AuCuSi (F-43m); SevenNet-l3i5 (machine-learned potential); volume per atom 16 Å³/atom
MgZrN$_2$ (I4$_1$/amd); HSE06 hybrid DFT; calculated E$_{gap}$ 1.6 eV
CaNiRuGe$_2$ (I-4m2); vdW-DF3-opt1; density of states N(E) averaged over approximately E$_F$ ± 0.4 eV 0.441 states/eV per atom
MgPtIn (F-43m); r2SCAN meta-GGA; density of states N(E) averaged over approximately E$_F$ ± 0.2 eV 0.426 states/eV per atom; ⟨v$_F$⟩ 9.334 10⁵ m/s; direction-averaged Drude plasma frequency 7.217 eV; ρ$_{0λ}$ averaged over transport directions 9.828 10⁻¹⁶ Ω m²
Si6GeC5 (P31m); MACE-MPA-0 (machine-learned potential); frequency of the lowest Γ-point optical mode (negative values denote imaginary frequencies) 163.2 cm⁻¹
NbPd2 (Immm); rev-vdW-DF2; frequency of the lowest Γ-point optical mode (negative values denote imaginary frequencies) 132.9 cm⁻¹
ZrMo2Te6 (P-31m); PBEsol+DMFT; largest lasting magnetic moment of any d shell in the paramagnetic regime 0.531 μ_B; maximum short-time (τ = 0) d-shell moment 1.964 μ_B; effective mass enhancement 1.320
PtIn2 (Fm-3m); DFT-LDA; calculated E$_{gap}$ 0.0 eV
YPtPdIn (F-43m); r2SCAN meta-GGA; frequency of the lowest Γ-point optical mode (negative values denote imaginary frequencies) 66.97 cm⁻¹
SrSi2-type BaSi$_2$, +2.4% biaxial strain in the (001) plane; PBEsol+D3(BJ)-ATM+SOC; frequency of the lowest Γ-point optical mode (negative values denote imaginary frequencies) 56.29 cm⁻¹
ScRh$_3$ (P6$_3$/mmc); DFT (PBEsol); frequency of the lowest Γ-point optical mode (negative values denote imaginary frequencies) 101.0 cm⁻¹; ρ$_{ph}$(300 K) in the ab plane 16.14 μΩ cm; phonon-limited electrical resistivity ρ$_c$ at 300 K 15.72 μΩ cm; λ$_{ep}$ 0.335; mean free path l$_e$ of conduction electrons at 300 K 7.415 nm
Ga3Al2AsP4 (Imm2); TASK; calculated E$_{gap}$ 2.3 eV
RbMgAsBr6 (P312); DFT (PBEsol); electron effective mass 1.47 mₑ
Ni6Ga4AlSi (I4/mmm); vdW-DF2; calculated E$_{gap}$ 0.0 eV
Ti$_4$NiPd (P4/mmm); MACE-MPA-0 (machine-learned potential); volume per atom 15 Å³/atom
GaAl2As2Sb (Imm2), +3.6% biaxial strain in the (010) plane, other dimensions held; PBEsol+D3(BJ); strain energy 30.53 meV/atom; average of the two in-plane principal stresses (tension taken as positive) 5.094 GPa